PBEsol on r2SCAN+rVV10 geometries predicts that an MFM capacitor at V = 0 (film: Pca21 Hf0.5Zr0.5O2 (001), both electrodes: TiN (111) with Ti termination) (8 cation planes thick, ordered alloy, rock-salt TiN strained to fit the film, single domain, polarization counted from cubic fluorite, with Ga in place of all the outermost cations and 1/2 O removed for each outermost cation at its top interface) (remark: not checked against measurements; an interface reacted; such voltages were far off in lab checks, mostly with the wrong sign) has a V_built-in (top-electrode minus bottom-electrode electron barrier, zero electric displacement) of 1.29 V.